HfO2 (hafnium oxide) (Pca21), strontium at the hafnium position, charge -1, spin 1/2, about C1 symmetry, nucleus: Hf with 7 O at 2.01 to 2.32 Å, 2.08 Å from the atom with the most spin; r²SCAN on HSE06 geometries (remark: this charge is never the stable one; the electron may be partly the host's own; the isotropic part lacks core polarization); ¹⁷⁷Hf isotropic hyperfine parameter a_iso: -21.4 MHz; ¹⁷⁷Hf dipolar HFC A_dip (A∥ = A_iso + 2A_dip): -0.85 MHz